First-principles data

When the surface reaction CH<sub>3</sub>CH<sub>2</sub>I_ads → C<sub>2</sub>H<sub>5</sub>_ads + I_ads on Ir(111) with 4.8 × 10¹⁴ cm⁻² of preadsorbed I (supercell area of 1.03 nm²) is calculated with optB88-vdW//rev-vdW-DF2 (remark: the same calculation in rev-vdW-DF2 missed its lab check on clean surfaces' barriers; any barrier to entering the layer is left out; further bonds break past the saddle), the apparent activation energy relative to the gas-phase reactant is -0.32 eV.
When the reaction Mo(PhEt)2* → Mo(PhEt)* + PhEt* on Mo(321) precovered with 0.6 PhEt per nm² (1.67 nm² cell, PhEt: ethylbenzene) is calculated with RPBE//rev-vdW-DF2 (remark: any barrier to entering the layer is left out), the apparent activation energy relative to the gas-phase reactant is -1.89 eV.
We ran RPBE//rev-vdW-DF2 on the reaction (CH3)2NNH2* → N(CH3)2* + NH2* on Ru(0001) precovered with 1.3 cod per nm² (1.59 nm² cell, cod: 1,5-cyclooctadiene) (remark: any barrier to entering the layer is left out) and found that its apparent activation energy relative to the gas-phase reactant is 0.23 eV.
We ran RPBE//rev-vdW-DF2 on the reaction Rh(EtCp)(chd)* → Rh(chd)* + (EtCp)* on Rh(111) precovered with 10.2 H per nm² (1.57 nm² cell, chd: 1,3-cyclohexadiene) (remark: any barrier to entering the layer is left out; DFT didn't follow the whole path; the saddle is mainly another motion than the bond's breaking) and found that its apparent activation energy relative to the gas-phase reactant is 1.67 eV.